DFT results

Crystal, Symmetry, Functional, Volume [Å^3/atom]
MnO36Zn35, P3m1, r2SCAN, 11.8
Al2Ga2GeO8, C2/m, r2SCAN, 10.3